gas-phase dissociative ionization e⁻ + ZrCp(NMe2)3 → Zr(NMe2)3⁺ + Cp + 2 e⁻ by ωB97M-V//ωB97X-D3(BJ) (remark: not checked against measurements) -> minimum energy thermochemically required for the reaction at 0 K 9.36 eV